| compound | system | theory | remark | result |
|---|---|---|---|---|
| pristine monoclinic ZrO₂(-111) | surface Zr atom (bonded to 6 O, and to O of the adsorbate; 1.3 Å below the adsorbate-free surface's top heavy atom) beside intact adsorbed CF3COOH, surface coverage 0.75 nm⁻² | r2SCAN on r2SCAN+rVV10 geometries | at best metastable, as a reacted form is lower; a bond of the surface opens | Bader charge of Zr (ground state) 2.65 e; Bader charge of Zr (with the core hole, counting its charge) 2.71 e |
| Zr on Ti's site in amorphous TiB2 | mean over sites | r2SCAN | a learned potential made the glass | Bader charge of Zr 1.52 e; Bader volume of Zr 12.6 Å³; magnetic moment of Zr 0 μB; distance from Zr to its nearest atom 2.35 Å |
| amorphous Ta₇₅Si₂₅ with one added Zr atom | initially placed in the largest voids and relaxed, averaged over sites | r2SCAN | a learned potential made the glass | Bader charge of Zr (at rest) 1.09 e; Bader volume of Zr (at rest) 14.5 Å³; magnetic moment of Zr (at rest) 0 μB; distance from Zr to its nearest atom (at rest) 2.63 Å |
| amorphous Hf₄₁Si₁₁N₄₈ with one added Zr atom | initially placed in the largest voids and relaxed, averaged over sites | r2SCAN | a learned potential made the glass | Bader charge of Zr (at rest) 1.81 e; Bader volume of Zr (at rest) 12.8 Å³; magnetic moment of Zr (at rest) 0 μB; distance from Zr to its nearest atom (at rest) 2.15 Å |